* extra Li atom at an interstitial site near the amorphous Al₂O₃/amorphous InGa₃Zn₂O₈ interface, 0.6 Å into the amorphous Al2O3 from interface 2, bonded to 1 Al + 5 O at charge +1: HISS (remark: one site in one model; shallow levels aren't counted) charge state stable throughout the band gap of amorphous InGa₃Zn₂O₈ 1 e
* amorphous In-Ga-Zn-O (In:Ga:Zn = 3:2:1), In atom (with a share of the trapped electrons; neighbours O at 2.10, 2.20 and 2.21 Å; nearest metal Ga at 2.74 Å; 2.1 Å from the defect) at an O vacancy holding one H (charge -1; as H on metal; the missing O was bonded to 2 In and 2 Ga; nearest metals Ga at 1.6 Å, In at 2.1 Å, Ga at 2.2 Å, In at 2.8 Å and Zn at 3.4 Å): HSE06 ΔSCF on r2SCAN geometries (remark: not checked against measurements; a learned potential made the glass; it may ionize in a larger cell; metals trap two of the electrons, and in HSE06 such forms are almost never as stable as charge +1; without the cell's charged background, about 0.2 eV higher per unit of positive charge) In 3d binding energy relative to the average for indium in the defect-free film -0.37 eV
* monoclinic hafnium(IV) oxide in P2₁/c, Lu replacing Hf complexed with F replacing O, most stable geometry for each charge state: hybrid DFT (HSE06) (remark: the supercell may bias an open shell's anisotropy; not checked against measurements) CTL (+1/0) referenced to the valence band edge, cell volume changed hydrostatically by -1.5% 0.249 eV, CTL (+1/0) referenced to the valence band edge, cell volume changed hydrostatically by +1.5% 0.244 eV, (+1/0) charge transition level above the VBM at -2% biaxial strain in the (001) plane 0.276 eV, (+1/0) charge transition level above the VBM at +2% biaxial strain in the (001) plane 0.254 eV, (+1/0) charge transition level above the VBM at -1% strain under uniaxial stress along [100] 0.256 eV, (+1/0) charge transition level above the VBM at +1% strain under uniaxial stress along [100] 0.220 eV
* TaSi2 in P6222, O migration by the interstitial mechanism, in the fastest direction, within the (001) plane: RPBE + harmonic transition-state theory on rescaled r2SCAN geometries and vibrations (remark: not checked against measurements; reaching this path from the most stable site may cost more) log10 of the diffusion coefficient in m²/s at 100 °C -12.5, log10 of the diffusion coefficient in m²/s at 400 °C -9.8, log10 of the diffusion coefficient in m²/s at 800 °C -8.6, Arrhenius activation energy Ea of diffusion at 400 °C 0.44 eV, base-10 logarithm of the Arrhenius prefactor for diffusion in m²/s at 400 °C -6.5